Calculated properties

- Ti₂PTe₂ [R3̄m]: r2SCAN+D4 magnetic moment 0.00 μB/atom